Simulation summary

formula  case  theory  remark  favoured charge state with the Fermi level at the valence band edge of monoclinic HfO2 [e]  q_stable (EF at CBM of m-HfO2) [e]
(V_O + Cl) near the interface of amorphous SiO2 with overlying monoclinic HfO2(001)  0.7 Å into the monoclinic HfO2 from interface 1  DFT-r2SCAN  one site in one model; shallow levels aren't counted; the defect moves or rebonds away from this site  1  0.00